Computed values

*IrF6 → *IrF5 + *F on CO*-precovered Ir(211), 7.3 CO* nm⁻², 1.09 nm² surface supercell by rev-vdW-DF2 (remark: the layer has a lower arrangement that the search missed; the barrier may be too high, as the path starts above the reactants' lowest state; the layer rearranges into a higher form than its reference, and a lower one may exist) => breaking Ir-F bond distance at the TS 2.61 angstrom, magnitude of the TS imaginary frequency with the slab atoms held fixed 108 1/cm, q_Bader(ads) at the TS -1.42 e, ZPE difference between transition state and initial state -0.01 eV